DFT results

## Al3Mo4 (space group I4/mmm), substitutional Mn on the Mo site (Mn_Mo) (next to 6 Al and 8 Mo), substituted fraction x = 1/20
MACE-MPA-0 (machine-learned potential) results
substitution energy: 0.26 eV

## PbSSeSn (space group P2_1/m), substitutional P on the Se site (P_Se), substituted fraction x = 1/8
r2SCAN+rVV10+SOC results
remark: doubtful: it includes the strain energy of another functional's geometry
substitution energy: 1.23 eV

## ordered TaW0.5Mo0.5S4 (space group Imm2), substitutional As on the S site (As_S) (site 4 of 4), substituted fraction x = 1/16
r2SCAN results
remark: doubtful: it includes the strain energy of another functional's geometry
substitution energy: 1.96 eV

## MoPt6Ni5 (space group Cmmm), Ga substituting for Pt (next to 2 Mo, 6 Ni and 4 Pt), 1 in 18
SevenNet-0 (machine-learned potential) results
substitution energy: -1.22 eV

## A15 AuTa3, substitutional Nb on the Ta site (Nb_Ta), substituted fraction x = 1/24
optB88-vdW results
remark: doubtful: it includes the strain energy of another functional's geometry
substitution energy: -0.08 eV

## TiS (space group P-6m2), Au substituting for Ti, 1 in 18
r2SCAN results
substitution energy: 4.66 eV

## P4PdSi3 (space group I-42m), substitutional Ga on the Si site (Ga_Si) (site 1 of 2), substituted fraction x = 1/12
r2SCAN results
substitution energy: -0.26 eV

## Ga4InLa2Pt3 (space group C222), substitutional Pb on the Ga site (Pb_Ga) (site 1 of 3), substituted fraction x = 1/12
HSE06 results
substitution energy: 1.14 eV

## Mg5Zn (space group R32), substitutional Al on the Zn site (Al_Zn), substituted fraction x = 1/8
r2SCAN+SOC results
remark: doubtful: it includes the strain energy of another functional's geometry
substitution energy: 0.14 eV

## SrRu2IrGa4 (space group R-3m), Pt substituting for Ir, 1 in 4
HSE06 results
substitution energy: -0.50 eV

## Al8ScV4 (space group I4/mmm), substitutional Ga on the Al site (Ga_Al) (10-fold site), substituted fraction x = 1/16
r2SCAN+SOC results
substitution energy: -0.06 eV

## Pd2Pt9Ti (space group P4/mmm), substitutional In on the Pd site (In_Pd), substituted fraction x = 1/4
TM results
remark: doubtful: it includes the strain energy of another functional's geometry
substitution energy: -1.33 eV

## As2Ba2Ca2O (space group I4/mmm), substitutional Te on the As site (Te_As), substituted fraction x = 1/10
r2SCAN results
substitution energy: -0.21 eV

## BaZnSe2 (space group P42/m), In substituting for Zn, 1 in 8
r2SCAN+rVV10 results
remark: doubtful: it includes the strain energy of another functional's geometry
substitution energy: 1.77 eV

## ordered Hf0.5Zr0.5N (space group Pmmn), substitutional W on the Hf site (W_Hf), substituted fraction x = 1/8
PBEsol results
substitution energy: 3.21 eV

## CuPd2Sc (space group P4/mmm), substitutional Ag on the Cu site (Ag_Cu), substituted fraction x = 1/8
SevenNet-l3i5 (machine-learned potential) results
substitution energy: 0.18 eV

## ordered InP0.5As0.25Sb0.25 (space group I-4), substitutional C on the As site (C_As), substituted fraction x = 1/5
PBEsol results
substitution energy: 3.22 eV

## wurtzite-stannite Ag2HgSe4Sn, substitutional Sb on the Ag site (Sb_Ag), substituted fraction x = 1/8
PBEsol results
remark: doubtful
substitution energy: 0.95 eV

## Sr2AlNbO6 (strontium aluminum niobate) (space group Fm-3m), substitutional Ga on the Al site (Ga_Al), substituted fraction x = 1/4
PET-OMat-S+D3(BJ) (machine-learned potential) results
substitution energy: 3.24 eV

## Au2Cu2Sn (space group P4/mbm), substitutional Al on the Sn site (Al_Sn), substituted fraction x = 1/6
SOGGA results
remark: doubtful: it includes the strain energy of another functional's geometry
substitution energy: -0.16 eV

## BSe (boron monoselenide), substitutional Si on the B site (Si_B) in a sheet, substituted fraction x = 1/32
PBEsol results
substitution energy: 2.10 eV

## Cu3Ni (space group P4/mmm), substitutional Mn on the Cu site (Mn_Cu) (next to 8 Cu and 4 Ni), substituted fraction x = 1/24
SevenNet-l3i5 (machine-learned potential) results
substitution energy: 0.28 eV

## Al6GaP6Sb (space group Cm), substitutional In on the Al site (In_Al) (site 4 of 6), substituted fraction x = 1/18
r2SCAN results
substitution energy: 0.81 eV

## Cd2P4Sr3 (space group C2/m), substitutional Si on the P site (Si_P) (8-fold site), substituted fraction x = 1/16
r2SCAN+D3(BJ)-ATM results
remark: doubtful: it includes the strain energy of another functional's geometry
substitution energy: 1.49 eV

## Al4LaPd2Si (space group P4/nmm), substitutional Ga on the Si site (Ga_Si), substituted fraction x = 1/4
OFR2 results
remark: doubtful: it includes the strain energy of another functional's geometry
substitution energy: 0.29 eV

## CaCu2O3 (space group Pmmn), substitutional Mg on the Cu site (Mg_Cu), substituted fraction x = 1/16
WC results
remark: doubtful: it includes the strain energy of another functional's geometry
substitution energy: -3.91 eV

## CsCl-type InRh (space group Pm-3m), substitutional Si on the In site (Si_In), substituted fraction x = 1/16
PET-OMat-S (machine-learned potential) results
substitution energy: -0.05 eV

## GeMn2Ni5 (space group Pbam), substitutional Co on the Ni site (Co_Ni) (site 3 of 3), substituted fraction x = 1/20
PBEsol results
substitution energy: 0.14 eV

## Np4O3S (space group Pm-3m), substitutional Br on the S site (Br_S), substituted fraction x = 1/4
PET-OMat-S (machine-learned potential) results
substitution energy: 3.77 eV

## ordered Sn0.5Ge0.5Se0.25Te0.75 (space group R3m), substitutional Bi on the Ge site (Bi_Ge) (next to 3 Se and 3 Te), substituted fraction x = 1/8
r2SCAN results
substitution energy: 0.28 eV

## Sc6P3As2Sb (space group P-1), Mg substituting for Sc (next to 2 As, 3 P and 1 Sb), 1 in 18
r2SCAN results
substitution energy: 2.43 eV

## Ca2NPdRh (space group P4/mmm), substitutional O on the N site (O_N), substituted fraction x = 1/6
MACE-MPA-0 (machine-learned potential) results
substitution energy: -2.42 eV